First-principles data

## amorphous InGaZnO4 (cooled at 270 K/ps), In atom (bonded to 6 O; 3.76 Å from the defect) (the lower in shift of 2 such) at an O vacancy holding one H (charge +1; as H on metal; the missing O was bonded to 1 In and 3 Zn; nearest metals Zn at 1.9 Å, Zn at 2.3 Å, In at 2.6 Å, Zn at 2.9 Å and Ga at 3.2 Å)
DFT (r2SCAN) results
remark: not checked against measurements; a learned potential made the glass; includes a lasting rearrangement of the glass; without the cell's charged background, about 0.2 eV higher per unit of positive charge; with the core hole its sign may differ
In 1s binding energy shift in the initial-state approximation, relative to the In mean in the pristine film: -0.92 eV
In 1s binding energy shift in the initial-state approximation, relative to the same atom without the defect: -0.25 eV